DFT results

At the r2SCAN-D4//ωB97X-D3(BJ) level, electron-impact cracking of Hf(O)H gas to HfO⁺ + H + 2e⁻ (remark: not checked against measurements) shows a thermochemical threshold E_th(0 K) of 10.26 eV.

At the r2SCAN-D4//ωB97X-D3(BJ) level, the H-loss channel giving CF2C⁻ in DEA to gaseous CF2=CH (parent molecule: 2,2-difluorovinyl radical) (remark: not checked against measurements) shows a thermochemical threshold E_th(0 K) of 2.14 eV.

According to B2GP-PLYP-D3(BJ)//ωB97X-D3(BJ), the gas-phase dissociative ionization e⁻ + CH2BrI → CH2Br⁺ + I + 2 e⁻ (remark: this method's mean absolute error is over its lab check's limit) has a thermochemical threshold E_th(0 K) of 10.67 eV.

According to B2GP-PLYP-D3(BJ)//ωB97X-D3(BJ), the gas-phase ion-pair formation e⁻ + SnCl3(NiPr2) → SnCl2(NiPr2)⁺ (as loosely held pieces) + Cl⁻ + e⁻ (remark: not checked against measurements) has a thermochemical threshold E_th(0 K) of 5.35 eV.

At the PBE0-D3(BJ)//ωB97X-D3(BJ) level, the dissociation of an isolated BF3(NH3) molecule into BF2(NH3) and F⁻ upon capture of a free electron (remark: not checked against measurements) shows a thermochemical threshold E_th(0 K) of 3.92 eV.

According to B2GP-PLYP-D3(BJ)//ωB97X-D3(BJ), the gas-phase dissociative ionization e⁻ + HfCl3(acac) → HfCl3 + acac⁺ (rearranged) + 2 e⁻ (acac: acetylacetonato) (remark: not checked against measurements) has a thermochemical threshold E_th(0 K) of 14.11 eV.

According to ωB97M-V//ωB97X-D3(BJ), the gas-phase dissociative electron attachment e⁻ + Ga(NEt2) → Ga⁻ + NEt2 (remark: not checked against measurements; an atom's spin-orbit lowering may be too small) has a thermochemical threshold E_th(0 K) of 2.86 eV.

According to ωB97M-V//ωB97X-D3(BJ), electron-impact cracking of HfH2Cl gas to HfH2⁺ + Cl + 2e⁻ (remark: not checked against measurements) has a thermochemical threshold E_th(0 K) of 12.47 eV.

At the B2GP-PLYP-D3(BJ)//ωB97X-D3(BJ) level, e + Mo(C4H6)(CO) → CO + Mo(C4H6)+ + 2e (dissociative ionization, gas phase) (ligand: butadiene) (remark: not checked against measurements) shows a thermochemical threshold E_th(0 K) of 8.18 eV.

At the CCSD(T)//ωB97X-D3(BJ) level, the gas-phase dissociative ionization e⁻ + Hf(OMe)3 → Hf(OMe)2 + OCH3⁺ (rearranged) + 2 e⁻ (remark: not checked against measurements) shows a thermochemical threshold E_th(0 K) of 11.95 eV.

According to r2SCAN-D4//ωB97X-D3(BJ), the gas-phase dissociative ionization e⁻ + SbMe2(NHMe) → SbMe2 + NHMe⁺ (rearranged) + 2 e⁻ (remark: not checked against measurements) has a thermochemical threshold E_th(0 K) of 8.45 eV.

According to r2SCAN-D4//ωB97X-D3(BJ), the gas-phase dissociative electron attachment e⁻ + SiI(OMe)2 → SiI(OMe) + OCH3⁻ (remark: not checked against measurements) has a thermochemical threshold E_th(0 K) of 1.60 eV.

According to PBE0-D3(BJ)//ωB97X-D3(BJ), the gas-phase dissociative electron attachment e⁻ + ZnMe → Zn + CH3⁻ (remark: not checked against measurements) has a thermochemical threshold E_th(0 K) of 0.77 eV.

At the PBE0-D3(BJ)//ωB97X-D3(BJ) level, the gas-phase dissociative electron attachment e⁻ + SiH2(NMe2)2 → SiH(NMe2)2⁻ + H (remark: not checked against measurements) shows a thermochemical threshold E_th(0 K) of 2.78 eV.

At the B2GP-PLYP-D3(BJ)//ωB97X-D3(BJ) level, the gas-phase ion-pair formation e⁻ + AlBr3(SMe2) → AlBr2(SMe2)⁺ + Br⁻ + e⁻ (remark: not checked against measurements) shows a thermochemical threshold E_th(0 K) of 7.16 eV.

According to ωB97M-V//ωB97X-D3(BJ), the gas-phase dissociative ionization e⁻ + BCl2(OEt) → BCl2⁺ + OEt + 2 e⁻ (remark: not checked against measurements; a structure keeps a stray imaginary mode) has a thermochemical threshold E_th(0 K) of 13.05 eV.

According to ωB97M-V//ωB97X-D3(BJ), the gas-phase dissociative electron attachment e⁻ + Si(nPr)(OMe)3 → Si(nPr)(OMe)2⁻ + OCH3 (remark: not checked against measurements) has a thermochemical threshold E_th(0 K) of 3.97 eV.

At the ωB97M-V//ωB97X-D3(BJ) level, the gas-phase dissociative electron attachment e⁻ + Si(iPr)F2 → Si(iPr)F⁻ + F (remark: not checked against measurements) shows a thermochemical threshold E_th(0 K) of 4.65 eV.

According to B2GP-PLYP-D3(BJ)//ωB97X-D3(BJ), the gas-phase dissociative ionization e⁻ + WO2F → WO2⁺ + F + 2 e⁻ (remark: not checked against measurements) has a thermochemical threshold E_th(0 K) of 14.82 eV.

According to r2SCAN-D4//ωB97X-D3(BJ), the gas-phase dissociative electron attachment e⁻ + TeO3 → TeO2⁻ + O (remark: not checked against measurements) has a thermochemical threshold E_th(0 K) of -0.26 eV.

At the ωB97M-V//ωB97X-D3(BJ) level, the gas-phase dissociative ionization e⁻ + SbH2(SiMe3) → SbH2⁺ + SiMe3 + 2 e⁻ (remark: not checked against measurements) shows a thermochemical threshold E_th(0 K) of 11.28 eV.

According to r2SCAN-D4//ωB97X-D3(BJ), the gas-phase dissociative ionization e⁻ + MePO3H2 → CH2P(O)(OH)2 + H⁺ + 2 e⁻ (parent molecule: methylphosphonic acid) (remark: not checked against measurements) has a thermochemical threshold E_th(0 K) of 17.80 eV.

At the r2SCAN-D4//ωB97X-D3(BJ) level, electron-impact cracking of NHCl2 gas to NCl2⁺ + H + 2e⁻ (remark: not checked against measurements) shows a thermochemical threshold E_th(0 K) of 13.13 eV.

According to r2SCAN-D4//ωB97X-D3(BJ), the dissociation of an isolated SnFBr2 molecule into SnBr2 and F⁻ upon capture of a free electron (remark: not checked against measurements) has a thermochemical threshold E_th(0 K) of -0.13 eV.